Relaxed structures from a DFT study of Ta on Si's site at the perfect screw dislocation in SiC (F-43m)

They can include metastable forms and reference structures, such as a clean host or a free molecule. Learned potentials proposed many of the starting structures, and made any amorphous part.

The defect in the dipole's cell (C288Si287Ta, net moment 0.9 μB), relaxed in r2SCAN:
576
Lattice="16.3671 -15.1168 1.5399 15.8743 15.1168 -1.5401 0 0 12.3218" pbc="T T T"
Si 23.156 7.879 -0.752
C 10.641 7.188 -0.564
C 21.36 7.287 -0.597
C 19.573 4.794 -0.463
Si 10.642 5.304 -0.517
Si 12.422 7.831 -0.463
Si 19.55 10.429 -0.463
C 14.233 4.711 -0.385
Si 16.006 5.362 -0.384
C 15.999 7.248 -0.414
Si 17.776 7.898 -0.446
C 12.419 9.716 -0.433
C 17.769 9.784 -0.401
Si 14.192 10.366 -0.366
Si 14.259 2.824 -0.276
C 14.173 12.252 -0.254
Si 15.936 12.911 -0.224
Si 31.344 0.307 0.016
C 15.88 14.797 -0.029
C 10.923 -0.392 0.051
Si 4.423 0.368 0.069
C 19.77 -2.825 0.324
Si 10.879 -2.279 0.299
C 4.374 2.247 0.3
Si 27.691 2.784 0.32
Si 21.549 -2.213 0.401
C 25.907 2.12 0.406
C 9.129 -2.988 0.525
Si 6.148 2.865 0.507
Si 9.097 -4.814 0.601
C 6.143 4.751 0.588
C 23.404 -5.354 0.68
Si 24.075 5.365 0.686
C 24.071 7.245 0.735
C 7.285 -5.357 0.84
Si 7.938 5.335 0.82
C 7.944 7.224 0.779
Si 25.189 -4.75 0.917
C 22.274 4.816 0.909
Si 9.737 7.825 0.932
C 25.17 -2.822 0.994
Si 22.285 2.971 0.977
Si 20.462 7.914 0.982
C 20.46 9.802 1.032
Si 5.423 -2.135 1.144
C 8.27 -0.461 1.123
C 9.804 2.144 1.076
C 11.551 4.685 1.067
Si 13.328 5.329 1.131
Si 18.678 5.397 1.098
C 13.321 7.215 1.094
C 18.678 7.279 1.078
Si 15.098 7.864 1.127
Si 11.518 10.342 1.093
C 3.649 -2.797 1.2
Si 26.96 -2.252 1.214
C 20.499 2.4 1.163
Si 11.574 2.796 1.178
C 16.907 4.741 1.165
C 15.089 9.749 1.166
Si 16.863 10.401 1.166
C 15.163 2.196 1.302
Si 16.923 2.856 1.272
C 16.836 12.286 1.281
C 26.858 -0.374 1.454
C 18.67 -0.343 1.528
Si 1.753 0.339 1.549
Si 9.947 0.266 1.464
Si 15.219 0.311 1.511
Si 28.662 0.281 1.542
Ta 20.54 0.386 1.509
C 13.472 -0.35 1.558
C 5.317 -0.256 1.578
C 15.411 -12.923 1.747
Si 17.177 -12.268 1.772
C 17.077 -2.85 1.781
Si 13.519 -2.236 1.752
Si 18.844 -2.226 1.807
C 28.602 2.162 1.806
Si 3.475 2.873 1.843
C 17.155 -10.382 1.88
Si 13.576 -9.794 1.916
Si 18.931 -9.739 1.945
Si 15.345 -7.262 1.923
C 15.334 -5.376 1.888
Si 17.107 -4.736 1.892
C 11.757 -2.887 1.855
C 11.793 -10.44 1.978
C 13.566 -7.907 1.956
C 18.926 -7.852 1.973
C 20.708 -5.329 2.028
Si 11.767 -4.77 1.96
Si 8.182 -2.248 2.011
Si 9.989 -7.278 2.12
Si 20.709 -7.219 2.073
C 9.988 -5.402 2.122
C 22.511 -2.814 2.081
Si 6.998 0.443 2.109
C 7.053 2.307 2.1
Si 24.991 2.81 2.088
Si 22.502 -4.718 2.163
C 24.981 4.699 2.155
Si 23.158 7.885 2.33
Si 6.378 -4.692 2.443
C 8.858 4.695 2.433
C 26.106 -5.411 2.473
C 6.386 -2.792 2.54
Si 23.157 0.452 2.493
C 23.172 2.314 2.487
Si 8.86 2.803 2.497
Si 21.364 5.405 2.495
C 10.636 7.205 2.517
C 21.362 7.284 2.489
Si 24.314 -2.263 2.585
C 19.576 4.78 2.637
Si 10.645 5.314 2.564
Si 12.419 7.837 2.617
Si 17.775 7.894 2.637
C 12.411 9.724 2.647
Si 19.548 10.423 2.618
C 27.876 -2.889 2.738
C 14.229 4.705 2.696
Si 16.004 5.357 2.698
C 15.997 7.244 2.666
C 17.767 9.78 2.679
Si 14.188 10.37 2.715
Si 2.728 -2.174 2.806
Si 29.641 -2.235 2.841
C 12.479 2.161 2.781
C 17.828 2.224 2.833
Si 14.251 2.817 2.807
Si 19.579 2.907 2.757
C 14.164 12.258 2.827
Si 15.93 12.913 2.859
C 29.595 -0.35 3.032
Si 12.532 0.279 3.048
C 10.731 -0.376 3.135
C 2.63 -0.292 3.057
C 16.114 -0.325 3.086
Si 17.848 0.336 3.065
Si 26.087 0.267 3.126
Si 31.348 0.308 3.079
Si 4.365 0.359 3.142
C 15.867 14.798 3.056
C 21.529 -0.339 3.17
C 18.076 -12.892 3.291
Si 14.503 -12.3 3.32
C 14.419 -2.868 3.309
Si 16.178 -2.214 3.284
C 14.478 -10.413 3.432
Si 16.255 -9.764 3.429
Si 14.439 -4.753 3.42
C 19.78 -2.817 3.411
Si 10.836 -2.251 3.379
C 4.372 2.248 3.381
Si 27.7 2.798 3.411
C 19.828 -10.361 3.492
C 16.245 -7.877 3.464
Si 12.671 -7.284 3.514
Si 18.025 -7.235 3.497
C 12.667 -5.401 3.486
C 18.017 -5.347 3.459
Si 19.798 -4.711 3.526
Si 21.575 -2.2 3.52
C 24.416 -0.473 3.465
C 25.927 2.144 3.51
Si 10.898 -9.804 3.565
Si 21.608 -9.733 3.634
C 10.891 -7.924 3.615
C 21.609 -7.852 3.646
C 9.046 -2.818 3.601
Si 6.137 2.92 3.598
Si 9.067 -4.74 3.679
C 6.139 4.78 3.676
Si 23.402 -7.258 3.806
C 23.408 -5.374 3.764
Si 24.058 5.343 3.768
C 24.062 7.23 3.812
C 7.28 -5.342 3.921
Si 7.942 5.341 3.903
C 7.944 7.227 3.863
Si 25.218 -4.826 3.996
C 22.261 4.757 3.999
Si 9.737 7.826 4.032
C 25.251 -2.997 4.073
Si 22.269 2.874 4.084
C 11.544 4.675 4.147
Si 20.457 7.911 4.064
C 20.452 9.794 4.115
Si 5.424 -2.158 4.223
C 9.784 2.116 4.178
C 16.904 4.738 4.246
Si 13.325 5.324 4.211
Si 18.674 5.394 4.188
C 13.319 7.213 4.172
C 18.674 7.275 4.16
Si 15.097 7.862 4.207
C 15.089 9.75 4.243
Si 11.517 10.339 4.187
Si 16.865 10.402 4.245
C 3.649 -2.808 4.279
Si 27.002 -2.283 4.296
C 20.496 2.235 4.275
Si 11.564 2.781 4.265
C 15.159 2.194 4.38
Si 16.92 2.853 4.357
C 16.84 12.289 4.359
C 27.048 -0.393 4.544
C 13.466 -0.355 4.608
C 5.259 -0.292 4.635
C 18.778 -0.296 4.617
Si 1.75 0.339 4.64
Si 15.21 0.306 4.58
Si 28.743 0.279 4.628
Si 6.979 0.416 4.624
Si 20.541 0.351 4.578
Si 9.901 0.24 4.722
C 15.411 -12.923 4.824
Si 13.513 -2.241 4.821
Si 17.177 -12.269 4.851
C 11.75 -2.896 4.913
C 17.087 -2.836 4.86
Si 18.853 -2.183 4.882
C 28.621 2.163 4.886
Si 3.474 2.873 4.927
C 17.155 -10.383 4.96
Si 13.579 -9.789 4.999
Si 18.931 -9.74 5.025
C 13.569 -7.903 5.039
Si 15.348 -7.257 5.005
C 15.338 -5.371 4.971
Si 11.763 -4.777 5.029
Si 17.113 -4.724 4.973
C 11.799 -10.432 5.063
C 18.924 -7.856 5.054
C 20.702 -5.34 5.108
C 22.497 -2.851 5.147
C 24.384 -0.478 5.139
Si 9.983 -7.287 5.182
Si 20.707 -7.226 5.153
C 9.982 -5.408 5.171
Si 22.493 -4.734 5.242
C 7.043 2.238 5.159
Si 24.961 2.801 5.174
C 24.969 4.693 5.238
Si 8.175 -2.3 5.268
Si 23.152 7.872 5.41
Si 6.367 -4.707 5.532
Si 24.302 -2.309 5.494
C 8.849 4.688 5.512
C 26.104 -5.41 5.586
C 6.367 -2.821 5.642
C 8.263 -0.471 5.609
C 23.162 2.238 5.59
Si 8.84 2.794 5.576
Si 10.642 5.304 5.645
Si 21.357 5.398 5.567
C 10.64 7.188 5.597
C 21.358 7.276 5.565
C 19.578 4.759 5.71
C 15.997 7.247 5.746
Si 12.422 7.83 5.698
Si 17.776 7.897 5.717
C 12.419 9.716 5.728
Si 19.55 10.428 5.699
C 27.872 -2.895 5.844
Si 19.586 2.875 5.818
C 14.232 4.71 5.776
Si 16.005 5.36 5.778
C 17.768 9.784 5.76
Si 14.192 10.367 5.795
Si 2.733 -2.169 5.885
Si 29.637 -2.238 5.935
C 12.496 2.164 5.862
C 17.822 2.224 5.912
Si 14.258 2.823 5.886
C 14.173 12.252 5.907
Si 15.936 12.912 5.937
Si 26.024 0.241 6.03
C 29.593 -0.353 6.146
C 2.66 -0.286 6.141
Si 12.614 0.279 6.126
Si 17.861 0.337 6.116
Si 23.103 0.414 6.126
C 15.88 14.797 6.132
C 10.921 -0.393 6.212
C 16.108 -0.321 6.157
C 21.383 -0.3 6.151
Si 31.343 0.307 6.178
Si 4.423 0.368 6.23
C 18.074 -12.892 6.373
Si 14.511 -12.295 6.402
C 14.41 -2.863 6.388
Si 16.174 -2.208 6.359
C 14.482 -10.41 6.512
Si 16.257 -9.761 6.51
C 16.247 -7.876 6.545
C 18.017 -5.345 6.538
Si 14.435 -4.749 6.5
C 19.773 -2.817 6.486
Si 10.877 -2.281 6.46
C 4.374 2.247 6.461
Si 27.688 2.783 6.481
C 19.828 -10.359 6.574
Si 10.887 -9.803 6.646
Si 12.666 -7.28 6.595
Si 18.026 -7.232 6.577
C 12.658 -5.395 6.567
Si 19.796 -4.706 6.603
Si 21.547 -2.171 6.558
C 25.905 2.117 6.569
Si 21.608 -9.725 6.725
C 10.881 -7.913 6.695
C 21.61 -7.844 6.731
C 9.128 -2.99 6.686
Si 6.148 2.865 6.668
C 6.144 4.751 6.749
C 23.404 -5.356 6.846
Si 9.095 -4.818 6.763
Si 24.061 5.349 6.85
Si 23.405 -7.248 6.89
C 7.944 7.224 6.941
C 24.064 7.234 6.896
C 7.284 -5.362 7.001
Si 7.939 5.335 6.982
Si 25.188 -4.749 7.08
Si 22.254 2.926 7.149
C 22.258 4.785 7.074
Si 9.738 7.826 7.094
Si 20.461 7.91 7.142
C 25.168 -2.822 7.158
C 9.803 2.144 7.237
C 11.55 4.684 7.228
C 18.677 7.274 7.237
C 20.459 9.8 7.193
Si 5.422 -2.136 7.305
C 8.27 -0.462 7.284
Si 11.573 2.796 7.339
C 16.905 4.74 7.325
Si 13.327 5.329 7.291
Si 18.679 5.388 7.26
C 13.32 7.215 7.254
Si 15.097 7.864 7.288
C 15.089 9.75 7.326
Si 11.518 10.343 7.254
Si 16.863 10.402 7.326
C 3.649 -2.798 7.361
Si 26.957 -2.252 7.377
C 20.488 2.252 7.36
Si 16.922 2.853 7.433
C 16.836 12.287 7.442
C 15.159 2.196 7.462
C 26.851 -0.375 7.617
Si 9.946 0.265 7.625
Si 20.478 0.363 7.616
C 13.47 -0.351 7.719
C 5.317 -0.257 7.739
C 18.747 -0.294 7.694
Si 1.753 0.34 7.71
Si 15.218 0.309 7.671
Si 28.656 0.281 7.704
C 15.41 -12.922 7.908
Si 17.177 -12.267 7.933
C 17.084 -2.836 7.937
Si 13.518 -2.236 7.913
C 17.155 -10.381 8.041
C 15.337 -5.372 8.049
C 11.755 -2.889 8.016
Si 18.847 -2.179 7.954
C 28.601 2.162 7.967
Si 3.475 2.873 8.004
C 11.792 -10.441 8.139
Si 13.575 -9.794 8.077
Si 18.931 -9.736 8.106
C 13.567 -7.906 8.117
C 18.927 -7.849 8.134
Si 15.346 -7.258 8.084
Si 11.765 -4.772 8.121
Si 17.111 -4.722 8.05
Si 20.71 -7.213 8.233
C 20.708 -5.323 8.188
C 22.508 -2.799 8.233
Si 8.182 -2.249 8.172
Si 24.981 2.807 8.25
Si 9.984 -7.284 8.281
C 9.986 -5.407 8.283
Si 22.499 -4.703 8.322
Si 6.998 0.443 8.27
C 7.053 2.306 8.261
C 24.979 4.697 8.317
Si 23.156 7.883 8.49
C 26.107 -5.41 8.635
Si 6.377 -4.694 8.604
Si 23.12 0.445 8.64
C 23.172 2.309 8.646
C 8.858 4.695 8.594
C 21.362 7.281 8.649
C 6.385 -2.793 8.7
Si 24.304 -2.251 8.747
Si 8.86 2.802 8.658
Si 10.645 5.314 8.725
Si 21.36 5.4 8.653
C 10.636 7.205 8.678
C 19.578 4.77 8.791
C 15.996 7.245 8.826
Si 12.42 7.837 8.778
Si 17.774 7.896 8.793
C 12.412 9.724 8.808
C 17.767 9.781 8.838
Si 19.548 10.423 8.778
C 27.876 -2.889 8.899
C 12.478 2.161 8.942
Si 19.586 2.889 8.89
C 14.228 4.706 8.856
Si 16.003 5.359 8.856
Si 14.188 10.37 8.876
Si 2.728 -2.174 8.966
Si 29.641 -2.235 9.002
C 17.824 2.23 8.992
Si 14.25 2.817 8.966
C 14.164 12.258 8.988
Si 15.93 12.913 9.019
C 2.63 -0.292 9.217
C 16.12 -0.32 9.239
C 21.437 -0.255 9.163
C 29.594 -0.35 9.192
Si 12.531 0.279 9.207
Si 17.86 0.343 9.191
Si 31.347 0.308 9.239
C 15.867 14.799 9.216
C 10.729 -0.376 9.296
Si 26.07 0.268 9.287
Si 4.366 0.359 9.303
Si 16.181 -2.207 9.439
C 18.076 -12.891 9.451
Si 14.503 -12.3 9.481
C 14.421 -2.866 9.47
Si 10.836 -2.252 9.54
C 4.372 2.249 9.542
C 14.478 -10.412 9.592
Si 16.255 -9.762 9.59
C 16.247 -7.875 9.625
C 12.667 -5.4 9.647
C 18.018 -5.34 9.618
Si 14.44 -4.751 9.58
C 19.773 -2.802 9.561
Si 21.54 -2.137 9.622
C 24.391 -0.46 9.631
Si 27.699 2.799 9.571
C 19.829 -10.36 9.653
Si 10.895 -9.805 9.725
Si 12.671 -7.283 9.675
Si 18.026 -7.229 9.657
Si 19.798 -4.697 9.682
C 25.926 2.148 9.671
Si 21.609 -9.731 9.794
C 10.89 -7.924 9.776
C 21.609 -7.85 9.805
Si 9.066 -4.741 9.84
C 9.046 -2.819 9.762
Si 6.137 2.921 9.759
C 6.139 4.78 9.836
C 23.408 -5.368 9.921
Si 24.06 5.347 9.927
Si 23.402 -7.254 9.966
C 7.945 7.229 10.022
C 24.063 7.234 9.973
C 7.28 -5.343 10.082
Si 7.942 5.342 10.064
Si 25.218 -4.822 10.155
C 25.249 -2.991 10.231
Si 22.267 2.881 10.23
C 22.263 4.763 10.159
Si 9.737 7.827 10.192
Si 20.457 7.914 10.222
C 9.785 2.117 10.339
C 11.545 4.675 10.308
Si 18.674 5.403 10.333
C 13.319 7.213 10.333
C 18.673 7.282 10.315
C 20.453 9.796 10.274
Si 11.517 10.339 10.347
C 3.649 -2.808 10.439
Si 5.424 -2.157 10.383
C 20.49 2.264 10.432
Si 11.564 2.781 10.426
C 16.904 4.744 10.404
Si 13.325 5.324 10.371
Si 15.097 7.863 10.367
C 15.09 9.75 10.404
Si 16.865 10.402 10.405
Si 27 -2.281 10.455
C 15.159 2.197 10.539
Si 16.92 2.859 10.506
C 16.84 12.289 10.519
Si 20.518 0.387 10.633
C 27.045 -0.391 10.7
Si 15.21 0.31 10.728
C 13.467 -0.354 10.766
C 5.259 -0.291 10.795
C 18.773 -0.285 10.759
Si 1.75 0.339 10.801
Si 28.742 0.28 10.786
Si 6.98 0.416 10.785
Si 9.901 0.241 10.883
C 15.41 -12.923 10.985
Si 17.177 -12.268 11.011
C 17.089 -2.831 11.021
Si 13.515 -2.239 10.981
Si 18.852 -2.173 11.031
C 28.621 2.164 11.046
C 17.155 -10.382 11.121
C 15.339 -5.369 11.132
Si 17.114 -4.721 11.132
C 11.752 -2.894 11.073
Si 3.474 2.873 11.087
C 11.8 -10.431 11.224
Si 13.579 -9.788 11.159
Si 18.931 -9.739 11.185
C 13.57 -7.902 11.199
C 18.925 -7.854 11.213
Si 15.348 -7.256 11.165
Si 11.764 -4.776 11.189
Si 9.984 -7.285 11.342
Si 20.708 -7.223 11.311
C 9.983 -5.407 11.332
C 20.703 -5.335 11.265
C 22.494 -2.83 11.289
C 24.395 -0.473 11.307
C 7.043 2.238 11.319
Si 24.97 2.807 11.327
Si 22.492 -4.724 11.393
Si 8.176 -2.299 11.429
C 24.973 4.699 11.398
C 26.104 -5.409 11.745
Si 6.367 -4.705 11.692
Si 24.302 -2.305 11.653
C 23.165 2.253 11.746
Si 8.84 2.795 11.737
C 8.849 4.688 11.672
Si 21.361 5.414 11.721
C 6.367 -2.819 11.803
C 8.264 -0.47 11.77
Si 19.578 2.926 11.941
C 27.872 -2.894 12.003
Si 2.733 -2.168 12.046
C 12.498 2.165 12.023
Si 29.637 -2.238 12.095
C 17.827 2.237 12.069
C 21.401 -0.319 12.176
Si 26.034 0.245 12.191
Si 17.848 0.351 12.239
C 29.594 -0.353 12.305
C 2.66 -0.285 12.302
C 16.105 -0.316 12.313
Si 12.616 0.28 12.286
Si 23.113 0.435 12.267
C 18.074 -12.891 12.533
C 14.413 -2.86 12.55
Si 16.177 -2.207 12.519
Si 14.511 -12.295 12.562
C 14.482 -10.41 12.673
C 19.828 -10.359 12.735
Si 16.257 -9.762 12.67
C 16.247 -7.877 12.705
Si 18.025 -7.235 12.737
C 12.66 -5.393 12.728
C 18.016 -5.348 12.699
Si 14.436 -4.749 12.66
Si 10.891 -9.799 12.805
Si 12.668 -7.279 12.755
Si 19.795 -4.718 12.763
Si 21.608 -9.725 12.885
C 10.883 -7.91 12.856
C 21.61 -7.843 12.89
Si 23.404 -7.247 13.048
